Task: estimate the GGA-PBE result for cubic Mg-Pt-Sn compound MgPt4Sn (No. 216).
Answer: energy of formation -0.36 eV per atom

Task: estimate the SCAN result for Pb2ZrTiO6 (P4mm).
Answer: energy of formation -2.65 eV per atom

Q: What does r²SCAN give for WMoO6 (P4mm) (+1% biaxial strain in the (001) plane) (remark: doubtful)?
A: The lattice constant c is 3.974 Å, the mean distance to the nearest neighbour is 1.821 Å and the shortest distance from Mo to its first shell of neighbours is 1.710 Å.

Q: What does GGA-PBE give for tetragonal W-Ni-Al compound WNiAl3 (No. 107) (7.5 GPa)?
A: The density of states within about 0.2 eV of the Fermi level is 0.615 states/eV per atom.

Task: estimate the r²SCAN result for monoclinic tantalum niobium bismuth oxide (TaNbBi2O10) (No. 6) (with the lattice vectors of TaNbV2O10) (remark: doubtful).
Answer: hole mass (harmonic mean over directions) 2.878 m_e

Task: estimate the GGA-PBEsol result for BaCaZr2O6 (Amm2).
Answer: volume 14.3 Å³ per atom

Q: What does HSE06@PBE give for orthorhombic GeO (No. 36)?
A: The computed smallest direct gap is 3.163 eV.

Q: What does LAK give for orthorhombic cesium gold scandium chloride (Cs2AuScCl6) (No. 31) (4 GPa)?
A: The computed smallest direct gap is 1.528 eV.